DFT results

The (101) surface of TlSe-type KInS2 (space group I4/mcm) (12.6 Å film) was studied in PBEsol+D3, where its electron affinity equals 2.45 eV.